Formula; Symmetry; Case; Method; Remark; Result
GaFe3O6; R-3m, no. 166; -; r2SCAN+U; -; "mass density 5.21 g/cm³; energy relative to the most stable decomposition products 122 meV atom⁻¹"
Mn8Ti3Zr; P3m1, no. 156; (01-13) facet, NM calculation; GGA-PBEsol; -; surface energy 3.10 J/m^2
Ag2Ti; P-3m1, no. 164; -; r2SCAN+D4; -; magnetic moment per atom 0.00 μB per atom
TaAl2ZnS6; Cm, no. 8; -; r2SCAN+rVV10; -; formation energy per atom -1.19 eV/atom
WSrBS5; P-1, no. 2; -; r²SCAN; -; "mass density 4.08 g/cm³; energy relative to the most stable decomposition products 58 meV atom⁻¹; crystal binding energy relative to isolated atoms 4.92 eV/atom"
MnFe3In3RhO12; P63/mmc; -; r2SCAN+U; the magnetic order is undecided; magnetic moment per atom 0.00 μB per atom
SnPd6V; P4/mmm, no. 123; -; r²SCAN; -; average volume per atom 15.3 Å³ per atom
Sc2FeCuO5; P-6m2, no. 187; -; r2SCAN+U; -; average volume per atom 12.0 Å³ per atom